First-principles data

Co(111) slab in Fm$\bar{3}$m, no. 225, 12.2 Å thick by LDA => workfunction 5.36 eV [experiment: Co (fcc, Fm-3m): work function = 5 eV]